cobalt (Co) in #194, shear plane (11-20), shear direction [0001], remaining stresses zero by GGA-PBEsol => strain normal to the shear plane at 1.4% shear strain 0.0 %, strain normal to the shear plane at 3.5% shear strain -0.1 %, strain normal to the shear plane at 7% shear strain -0.2 %, strain normal to the shear plane at 10.5% shear strain -0.6 %
monoclinic zirconia in #14, C on the O site (CO), O site in a shell of 3 Zr, mean radius 2.09 Å, charge states +2 and +1 with net moments of 2 μB and 1 μB respectively, the +2 state being metastable by r²SCAN (remark: one charge is never the lowest (negative U)) => mass-weighted displacement ΔQ between charge states +2 and +1 2.04 amu^½ Å, maximum atomic displacement between charge states +2 and +1 0.12 Å
vertical heterostructure of one HfSe2 monolayer on one polar α-In2Se3-type In2S3 monolayer, 1×1 on 1×1 supercell, polar layer strained to match, on reversing its polarization from pointing away from HfSe2 to pointing toward it by rev-vdW-DF2 (remark: not checked against measurements; rough, as the gap is nearly or fully closed; sensitive to the choice of valence shells) => energy change per unit area 0.84 meV/Å^2
rhombohedral lanthanum aluminate, defect pair of N on the O site and F on the O site (NO–FO), lowest formation energy configuration for each q by DD-r2SCAN (remark: rough, as the host's stress is far from linear; not checked against measurements) => Ω_rel at q = 0 3.1 Å3, dE_f/dε for biaxial strain in the (001) plane, tension positive, q = 0 -58 meV/%, minimum ∂E_form/∂ε over orientations, uniaxial tension along [100] with lateral relaxation, charge state 0 -43 meV/%, strain sensitivity of the defect formation energy under [100] uniaxial tensile stress, signed maximum over orientations (q = 0) 34 meV/%
amorphous In-Zn mixed oxide with a molar In-to-Zn ratio of 2:1, O atom (of a hydroxyl; neighbours In at 2.14 Å (which has 5 O), In at 2.24 Å (6 O); H at 0.992 Å; 0.99 Å from the defect) at two interstitial H from a split H2 (charge 0; as one H on metal and a hydroxyl; the metals nearest to either H are Zn at 1.6 Å, Zn at 1.7 Å, In at 2.6 Å, Zn at 2.6 Å and In at 2.6 Å) by LAK ΔSCF on r2SCAN geometries (remark: a learned potential made the glass) => oxygen 1s core-level binding energy minus its mean value in the film without defects 1.32 eV
Cl diffusion in bulk fcc Au by RPBE (remark: the same calculation in r2SCAN missed its lab check) => total activation energy for diffusion 0.68 eV
α-cristobalite SiO2(101) with 4.9 single silanols per nm², band of the bend of OH bonded to Si (mixed with the motion of the slab's own bonds; Si-O stretch of OH bonded to Si; the lower in wavenumber of 2 such; one mode per cell) at the reacting site after the step Mg-O-H* + HfCl4 → Mg-O-HfCl3* + HCl (earlier: MgCp2 binds at O-H and loses Cp as CpH, then H2O replaces the grafted group's Cp with OH, releasing CpH), 1.6 nm² cell by r2SCAN+rVV10 (remark: the product may have lower forms; less sure, as it couples to atoms that were held) => contrib. of named motion to band 56 %
hydroxylated rutile SnO2(110), with 4.7 terminal OH and 4.7 bridging OH per nm², N atom (in C2H8NOSn; bonded to H, 2 C and Sn; donating an H bond to O) of the adsorbed product of the step (O)2Sn(NMe2)2* + H2O → (O)2Sn(NMe2)(OH)* + HNMe2 (earlier: Sn(NMe2)4 binds at O-H and loses NMe2 as HNMe2, then the grafted group loses NMe2 as HNMe2 to another O-H), coverage 0.78 per nm² by r2SCAN ΔSCF on r2SCAN+rVV10 geometries (remark: not checked against measurements; one NMe2 had taken a further hydrogen beforehand, which the equation doesn't show; the product may have lower forms) => N 1s core-electron binding energy shift (ΔCEBE) relative to N attached to 2 C and one Sn in gaseous Sn(N(CH3)2)4 2.22 eV, N 1s core-electron binding-energy shift excluding final-state relaxation, relative to N coordinated by 2 C and Sn in gas-phase Sn(NMe₂)₄ 2.85 eV, relaxation contribution to the N 1s BE shift relative to N bonded to 2 C and Sn in the free Sn(NMe2)4 molecule -0.63 eV
a-In–Ga–Zn–O with cation ratio In:Ga:Zn = 2:3:1, Zn atom (bonded to 5 O at 2.02 to 2.17 Å), defect-free quenched configuration #5 by HSE06 on r2SCAN geometries (remark: such values missed their lab check; a learned potential made the glass) => ⁶⁷Zn quadrupolar coupling constant C_Q -9.1 MHz
hydroxylated m-HfO2(-111) with 2.3 terminal OH, 2.3 bridging OH and 2.3 H2O per nm², N atom (in C9H17N2Zr; bonded to 2 C and Zr; N-C 1.44 Å, N-Zr 2.08 Å) of the adsorbed product of the step O-H* + ZrCp(NMe2)3 → O-Zr(C5H5)(NMe2)2* + HNMe2, adsorbate coverage of 0.76 per nm² by r2SCAN+rVV10 (remark: the product may have lower forms) => height relative to the topmost heavy atom of the surface before adsorption 2.1 Å
Mo adsorbed on free-standing single-layer MoSi2N4 by HSE (remark: not checked against measurements) => binding energy of the free neutral atom to the sheet (positive if bound) 0.01 eV
amorphous Ga-Zn mixed oxide with a molar Ga-to-Zn ratio of 2:1, O atom (bonded to 3 Ga; 3.28 Å from the defect) at an O vacancy (charge +2; the missing O was bonded to 2 Ga and 1 Zn; nearest metals Zn at 2.2 Å, Ga at 2.9 Å, Ga at 3.4 Å, Ga at 3.4 Å and Zn at 3.4 Å) by LAK on r2SCAN geometries (remark: such values missed their lab check; a learned potential made the glass; includes a lasting rearrangement of the glass) => oxygen-17 quadrupolar coupling C_Q 5.88 MHz
CdI2-type hafnium disulfide, Mn on the Hf site (MnHf) by r2SCAN+rVV10 => minimum Mn–S interatomic distance in charge state 0 2.39 Å, magnitude of the Mn displacement from its lattice site for defect charge 0 0.01 Å, minimum Mn–S interatomic distance in charge state -1 2.38 Å, magnitude of the Mn displacement from its lattice site for defect charge -1 0.00 Å
alpha-quartz germanium dioxide in #152, missing Ge atom (VGe), total magnetic moment 1 μB for q = -1 and 0 μB for q = -2, metastable configuration at q = -1 by r²SCAN (remark: one charge is never the lowest (negative U); one vibration describes it poorly; such barriers missed their lab check, and real ones can be far lower) => height of the crossing point above the initial-state minimum in the configuration coordinate diagram, electron capture at q = -1 0.02 eV
interstitial hydrogen in amorphous tin zinc oxide (Sn:Zn = 2:1), average over sites by HSE06 + transition-state theory with r2SCAN prefactors (remark: a learned potential made the glass; not checked against measurements) => log10 proton-transfer rate constant (s⁻¹) at 100 °C, O–H···O → O···H–O, lowest-barrier hop, q = +1 5.7, log10 proton-transfer rate constant (s⁻¹) at 250 °C, O–H···O → O···H–O, lowest-barrier hop, q = +1 7.8, log10 proton-transfer rate constant (s⁻¹) at 400 °C, O–H···O → O···H–O, lowest-barrier hop, q = +1 9.0
gas-phase conversion of PtF6 to Pt(CH3CH2O)F5 via protonolysis by CH3CH2OH with release of HF by r2SCAN-D4//ωB97X-D3(BJ) (remark: the same calculation in ωB97M-V missed its lab check on activation energies; strong spin-orbit coupling is left out) => ΔH_TS (T = 298 K, triplet, step 2/2, rel. to separated reactants) -5.5 kJ/mol